We ran unimolecular rate theory on ωB97M(2)//PBE0-D3(BJ) on gaseous SiH2F2 (N<sub>2</sub> bath gas at 100 Pa, reactant at 10 Pa) (remark: the same calculation in ωB97M-V missed its lab check on main-group rates) and found that its lg(k/s⁻¹) at 100 °C, total for one-step unimolecular decomposition is -38.1, its lg(k/s⁻¹) at 200 °C, total for one-step unimolecular decomposition is -27.1, its lg(k/s⁻¹) at 300 °C, total for one-step unimolecular decomposition is -20.0 and its lg(k/s⁻¹) at 400 °C, total for one-step unimolecular decomposition is -15.0.

We ran unimolecular rate theory on CCSD(T)//PBE0-D3(BJ) on gaseous Al(C2H5)3 (N<sub>2</sub> bath gas at 100 Pa, reactant at 10 Pa) (remark: the same calculation in ωB97M-V missed its lab check on main-group rates) and found that its lg(k/s⁻¹) at 100 °C, total for one-step unimolecular decomposition is -5.7, its lg(k/s⁻¹) at 200 °C, total for one-step unimolecular decomposition is -1.8, its lg(k/s⁻¹) at 300 °C, total for one-step unimolecular decomposition is 0.8, its lg(k/s⁻¹) at 400 °C, total for one-step unimolecular decomposition is 2.6 and its T<sub>dec</sub> (total one-step unimolecular decomposition rate = 0.01 s⁻¹) is 195 °C.

We ran unimolecular rate theory on ωB97M(2)//PBE0-D3(BJ) on gaseous cyclo[CH2CH2CH2CH2CHCH] (10 Pa in 100 Pa of N2) (remark: the same calculation in ωB97M-V missed its lab check on main-group rates; faster routes may be missing) and found that its lg(k/s⁻¹) at 100 °C, total for one-step unimolecular decomposition is -24.1, its lg(k/s⁻¹) at 200 °C, total for one-step unimolecular decomposition is -16.3, its lg(k/s⁻¹) at 300 °C, total for one-step unimolecular decomposition is -11.2, its lg(k/s⁻¹) at 400 °C, total for one-step unimolecular decomposition is -7.5 and its T<sub>dec</sub> (total one-step unimolecular decomposition rate = 0.01 s⁻¹) is 640 °C.

When gaseous Al(CH3CH(CH2)CH3)Br2 (N<sub>2</sub> bath gas at 100 Pa, reactant at 10 Pa) is calculated with unimolecular rate theory on PBE0-D3(BJ) (remark: the same calculation in ωB97M-V missed its lab check on main-group rates), the lg(k/s⁻¹) at 100 °C, total for one-step unimolecular decomposition is -3.4, the lg(k/s⁻¹) at 200 °C, total for one-step unimolecular decomposition is -0.1, the lg(k/s⁻¹) at 300 °C, total for one-step unimolecular decomposition is 2.2, the lg(k/s⁻¹) at 400 °C, total for one-step unimolecular decomposition is 3.7 and the T<sub>dec</sub> (total one-step unimolecular decomposition rate = 0.01 s⁻¹) is 135 °C.

We ran unimolecular rate theory on r²SCAN-D4//PBE0-D3(BJ) on gaseous Si2Cl6 (N<sub>2</sub> bath gas at 100 Pa, reactant at 10 Pa) (remark: the same calculation in ωB97M-V missed its lab check on main-group rates) and found that its lg(k/s⁻¹) at 100 °C, total for one-step unimolecular decomposition is -13.5, its lg(k/s⁻¹) at 200 °C, total for one-step unimolecular decomposition is -7.7, its lg(k/s⁻¹) at 300 °C, total for one-step unimolecular decomposition is -4.0, its lg(k/s⁻¹) at 400 °C, total for one-step unimolecular decomposition is -1.3 and its T<sub>dec</sub> (total one-step unimolecular decomposition rate = 0.01 s⁻¹) is 370 °C.

We ran unimolecular rate theory on CCSD(T)//PBE0-D3(BJ) on gaseous BHCl2 (N<sub>2</sub> bath gas at 100 Pa, reactant at 10 Pa) (remark: the same calculation in ωB97M-V missed its lab check on main-group rates) and found that its lg(k/s⁻¹) at 100 °C, total for one-step unimolecular decomposition is -37.3, its lg(k/s⁻¹) at 200 °C, total for one-step unimolecular decomposition is -27.0, its lg(k/s⁻¹) at 300 °C, total for one-step unimolecular decomposition is -20.3 and its lg(k/s⁻¹) at 400 °C, total for one-step unimolecular decomposition is -15.6.

When gaseous CH3N(CH3)CHO (10 Pa in 100 Pa of N2) is calculated with unimolecular rate theory on CCSD(T)//PBE0-D3(BJ) (remark: the same calculation in ωB97M-V missed its lab check on main-group rates; faster routes may be missing), the lg(k/s⁻¹) at 100 °C, total for one-step unimolecular decomposition is -32.9, the lg(k/s⁻¹) at 200 °C, total for one-step unimolecular decomposition is -23.0, the lg(k/s⁻¹) at 300 °C, total for one-step unimolecular decomposition is -16.5, the lg(k/s⁻¹) at 400 °C, total for one-step unimolecular decomposition is -11.9 and the T<sub>dec</sub> (total one-step unimolecular decomposition rate = 0.01 s⁻¹) is 775 °C.

We ran unimolecular rate theory on r²SCAN-D4//PBE0-D3(BJ) on gaseous SiH3Cl (N<sub>2</sub> bath gas at 100 Pa, reactant at 10 Pa) (remark: the same calculation in ωB97M-V missed its lab check on main-group rates) and found that its lg(k/s⁻¹) at 100 °C, total for one-step unimolecular decomposition is -21.6, its lg(k/s⁻¹) at 200 °C, total for one-step unimolecular decomposition is -14.4, its lg(k/s⁻¹) at 300 °C, total for one-step unimolecular decomposition is -9.8, its lg(k/s⁻¹) at 400 °C, total for one-step unimolecular decomposition is -6.6 and its T<sub>dec</sub> (total one-step unimolecular decomposition rate = 0.01 s⁻¹) is 635 °C.

When gaseous Al(N(CH3)2)2(acac) (10 Pa in 100 Pa of N2, acac: acetylacetonate) is calculated with unimolecular rate theory on r²SCAN-D4//PBE0-D3(BJ) (remark: the same calculation in ωB97M-V missed its lab check on main-group rates), the lg(k/s⁻¹) at 100 °C, total for one-step unimolecular decomposition is -8.0, the lg(k/s⁻¹) at 200 °C, total for one-step unimolecular decomposition is -2.4, the lg(k/s⁻¹) at 300 °C, total for one-step unimolecular decomposition is 1.3, the lg(k/s⁻¹) at 400 °C, total for one-step unimolecular decomposition is 3.4 and the T<sub>dec</sub> (total one-step unimolecular decomposition rate = 0.01 s⁻¹) is 210 °C.

When gaseous CH3C(CH3)C(CH3)CH3 (N<sub>2</sub> bath gas at 100 Pa, reactant at 10 Pa) is calculated with unimolecular rate theory on PBE0-D3(BJ) (remark: the same calculation in ωB97M-V missed its lab check on main-group rates; faster routes may be missing), the lg(k/s⁻¹) at 100 °C, total for one-step unimolecular decomposition is -22.6, the lg(k/s⁻¹) at 200 °C, total for one-step unimolecular decomposition is -15.1, the lg(k/s⁻¹) at 300 °C, total for one-step unimolecular decomposition is -10.2, the lg(k/s⁻¹) at 400 °C, total for one-step unimolecular decomposition is -6.7 and the T<sub>dec</sub> (total one-step unimolecular decomposition rate = 0.01 s⁻¹) is 605 °C.

We ran unimolecular rate theory on PBE0-D3(BJ) on gaseous Ti(N(CH3)2)2Cl2 (10 Pa in 100 Pa of N2) (remark: the same calculation in ωB97M-V missed its lab check on main-group rates) and found that its lg(k/s⁻¹) at 100 °C, total for one-step unimolecular decomposition is -11.0, its lg(k/s⁻¹) at 200 °C, total for one-step unimolecular decomposition is -4.7, its lg(k/s⁻¹) at 300 °C, total for one-step unimolecular decomposition is -1.2, its lg(k/s⁻¹) at 400 °C, total for one-step unimolecular decomposition is 0.9 and its T<sub>dec</sub> (total one-step unimolecular decomposition rate = 0.01 s⁻¹) is 270 °C.

When gaseous Al(CH2CHCH2)I2 (10 Pa in 100 Pa of N2) is calculated with unimolecular rate theory on r²SCAN-D4//PBE0-D3(BJ) (remark: the same calculation in ωB97M-V missed its lab check on main-group rates), the lg(k/s⁻¹) at 100 °C, total for one-step unimolecular decomposition is -11.5, the lg(k/s⁻¹) at 200 °C, total for one-step unimolecular decomposition is -6.2, the lg(k/s⁻¹) at 300 °C, total for one-step unimolecular decomposition is -2.5, the lg(k/s⁻¹) at 400 °C, total for one-step unimolecular decomposition is 0.2 and the T<sub>dec</sub> (total one-step unimolecular decomposition rate = 0.01 s⁻¹) is 315 °C.

When gaseous SiI(CH3)3 (N<sub>2</sub> bath gas at 100 Pa, reactant at 10 Pa) is calculated with unimolecular rate theory on r²SCAN-D4//PBE0-D3(BJ) (remark: the same calculation in ωB97M-V missed its lab check on main-group rates; faster routes may be missing), the lg(k/s⁻¹) at 100 °C, total for one-step unimolecular decomposition is -25.8, the lg(k/s⁻¹) at 200 °C, total for one-step unimolecular decomposition is -16.7, the lg(k/s⁻¹) at 300 °C, total for one-step unimolecular decomposition is -11.0, the lg(k/s⁻¹) at 400 °C, total for one-step unimolecular decomposition is -7.2 and the T<sub>dec</sub> (total one-step unimolecular decomposition rate = 0.01 s⁻¹) is 590 °C.

When gaseous Zn(C2H5)I (N<sub>2</sub> bath gas at 100 Pa, reactant at 10 Pa) is calculated with unimolecular rate theory on r²SCAN-D4//PBE0-D3(BJ) (remark: the same calculation in ωB97M-V missed its lab check on main-group rates), the lg(k/s⁻¹) at 100 °C, total for one-step unimolecular decomposition is -14.6, the lg(k/s⁻¹) at 200 °C, total for one-step unimolecular decomposition is -8.7, the lg(k/s⁻¹) at 300 °C, total for one-step unimolecular decomposition is -4.9, the lg(k/s⁻¹) at 400 °C, total for one-step unimolecular decomposition is -2.1 and the T<sub>dec</sub> (total one-step unimolecular decomposition rate = 0.01 s⁻¹) is 405 °C.

When gaseous SiH(CH3)3 (N<sub>2</sub> bath gas at 100 Pa, reactant at 10 Pa) is calculated with unimolecular rate theory on ωB97M-V//PBE0-D3(BJ) (remark: this method missed its lab check on main-group rates), the lg(k/s⁻¹) at 100 °C, total for one-step unimolecular decomposition is -30.9, the lg(k/s⁻¹) at 200 °C, total for one-step unimolecular decomposition is -21.5, the lg(k/s⁻¹) at 300 °C, total for one-step unimolecular decomposition is -15.3, the lg(k/s⁻¹) at 400 °C, total for one-step unimolecular decomposition is -10.8 and the T<sub>dec</sub> (total one-step unimolecular decomposition rate = 0.01 s⁻¹) is 705 °C.

We ran unimolecular rate theory on ωB97M(2)//PBE0-D3(BJ) on gaseous Zn(C2H5)F (N<sub>2</sub> bath gas at 100 Pa, reactant at 10 Pa) (remark: the same calculation in ωB97M-V missed its lab check on main-group rates) and found that its lg(k/s⁻¹) at 100 °C, total for one-step unimolecular decomposition is -20.1, its lg(k/s⁻¹) at 200 °C, total for one-step unimolecular decomposition is -13.1, its lg(k/s⁻¹) at 300 °C, total for one-step unimolecular decomposition is -8.4, its lg(k/s⁻¹) at 400 °C, total for one-step unimolecular decomposition is -5.1 and its T<sub>dec</sub> (total one-step unimolecular decomposition rate = 0.01 s⁻¹) is 530 °C.

When gaseous SiCl(CH3)3 (N<sub>2</sub> bath gas at 100 Pa, reactant at 10 Pa) is calculated with unimolecular rate theory on CCSD(T)//PBE0-D3(BJ) (remark: the same calculation in ωB97M-V missed its lab check on main-group rates; faster routes may be missing), the lg(k/s⁻¹) at 100 °C, total for one-step unimolecular decomposition is -30.1, the lg(k/s⁻¹) at 200 °C, total for one-step unimolecular decomposition is -20.8, the lg(k/s⁻¹) at 300 °C, total for one-step unimolecular decomposition is -14.8, the lg(k/s⁻¹) at 400 °C, total for one-step unimolecular decomposition is -10.4 and the T<sub>dec</sub> (total one-step unimolecular decomposition rate = 0.01 s⁻¹) is 690 °C.

When gaseous AlH2F (10 Pa in 100 Pa of N2) is calculated with unimolecular rate theory on r²SCAN-D4//PBE0-D3(BJ) (remark: the same calculation in ωB97M-V missed its lab check on main-group rates; the program warned about an electronic state), the lg(k/s⁻¹) at 100 °C, total for one-step unimolecular decomposition is -32.3, the lg(k/s⁻¹) at 200 °C, total for one-step unimolecular decomposition is -23.0, the lg(k/s⁻¹) at 300 °C, total for one-step unimolecular decomposition is -17.0 and the lg(k/s⁻¹) at 400 °C, total for one-step unimolecular decomposition is -12.8.

We ran unimolecular rate theory on ωB97M-V//PBE0-D3(BJ) on gaseous cyclo[C(CH3)CH2CH2CH2CH2CH] (N<sub>2</sub> bath gas at 100 Pa, reactant at 10 Pa) (remark: this method missed its lab check on main-group rates; faster routes may be missing) and found that its lg(k/s⁻¹) at 100 °C, total for one-step unimolecular decomposition is -24.4, its lg(k/s⁻¹) at 200 °C, total for one-step unimolecular decomposition is -16.5, its lg(k/s⁻¹) at 300 °C, total for one-step unimolecular decomposition is -11.3, its lg(k/s⁻¹) at 400 °C, total for one-step unimolecular decomposition is -7.6 and its T<sub>dec</sub> (total one-step unimolecular decomposition rate = 0.01 s⁻¹) is 635 °C.

When gaseous Al(C2H5)2Cp (N<sub>2</sub> bath gas at 100 Pa, reactant at 10 Pa) is calculated with unimolecular rate theory on CCSD(T)//PBE0-D3(BJ) (remark: the same calculation in ωB97M-V missed its lab check on main-group rates), the lg(k/s⁻¹) at 100 °C, total for one-step unimolecular decomposition is -10.3, the lg(k/s⁻¹) at 200 °C, total for one-step unimolecular decomposition is -5.4, the lg(k/s⁻¹) at 300 °C, total for one-step unimolecular decomposition is -2.2, the lg(k/s⁻¹) at 400 °C, total for one-step unimolecular decomposition is 0.0 and the T<sub>dec</sub> (total one-step unimolecular decomposition rate = 0.01 s⁻¹) is 310 °C.

When gaseous SiCl3N(C(CH3)(NCH3))(CH3) (N<sub>2</sub> bath gas at 100 Pa, reactant at 10 Pa) is calculated with unimolecular rate theory on ωB97M-V//PBE0-D3(BJ) (remark: this method missed its lab check on main-group rates; faster routes may be missing), the lg(k/s⁻¹) at 100 °C, total for one-step unimolecular decomposition is -23.6, the lg(k/s⁻¹) at 200 °C, total for one-step unimolecular decomposition is -16.0, the lg(k/s⁻¹) at 300 °C, total for one-step unimolecular decomposition is -11.0, the lg(k/s⁻¹) at 400 °C, total for one-step unimolecular decomposition is -7.4 and the T<sub>dec</sub> (total one-step unimolecular decomposition rate = 0.01 s⁻¹) is 590 °C.

When gaseous Al(N(CH3)2)I2 (N<sub>2</sub> bath gas at 100 Pa, reactant at 10 Pa) is calculated with unimolecular rate theory on r²SCAN-D4//PBE0-D3(BJ) (remark: the same calculation in ωB97M-V missed its lab check on main-group rates), the lg(k/s⁻¹) at 100 °C, total for one-step unimolecular decomposition is -7.9, the lg(k/s⁻¹) at 200 °C, total for one-step unimolecular decomposition is -3.3, the lg(k/s⁻¹) at 300 °C, total for one-step unimolecular decomposition is -0.4, the lg(k/s⁻¹) at 400 °C, total for one-step unimolecular decomposition is 1.7 and the T<sub>dec</sub> (total one-step unimolecular decomposition rate = 0.01 s⁻¹) is 240 °C.

When gaseous SiCl3CH3 (N<sub>2</sub> bath gas at 100 Pa, reactant at 10 Pa) is calculated with unimolecular rate theory on CCSD(T)//PBE0-D3(BJ) (remark: the same calculation in ωB97M-V missed its lab check on main-group rates), the lg(k/s⁻¹) at 100 °C, total for one-step unimolecular decomposition is -34.8, the lg(k/s⁻¹) at 200 °C, total for one-step unimolecular decomposition is -24.3, the lg(k/s⁻¹) at 300 °C, total for one-step unimolecular decomposition is -17.1, the lg(k/s⁻¹) at 400 °C, total for one-step unimolecular decomposition is -11.9 and the T<sub>dec</sub> (total one-step unimolecular decomposition rate = 0.01 s⁻¹) is 760 °C.

When gaseous Al(N(CH3)2)2Cl (10 Pa in 100 Pa of N2) is calculated with unimolecular rate theory on CCSD(T)//PBE0-D3(BJ) (remark: the same calculation in ωB97M-V missed its lab check on main-group rates), the lg(k/s⁻¹) at 100 °C, total for one-step unimolecular decomposition is -11.9, the lg(k/s⁻¹) at 200 °C, total for one-step unimolecular decomposition is -6.5, the lg(k/s⁻¹) at 300 °C, total for one-step unimolecular decomposition is -3.0, the lg(k/s⁻¹) at 400 °C, total for one-step unimolecular decomposition is -0.6 and the T<sub>dec</sub> (total one-step unimolecular decomposition rate = 0.01 s⁻¹) is 340 °C.